We ran RPBE on Mo substituting for Rh at the Σ3 (111)[11̄0] symmetric tilt grain boundary in RhAl with the CsCl structure (Γ = 1/0.61 atoms/nm²) (remark: not checked against measurements) and found that its energy of the solute at its most stable segregation site minus that on a substitutional site in bulk RhAl is -0.51 eV.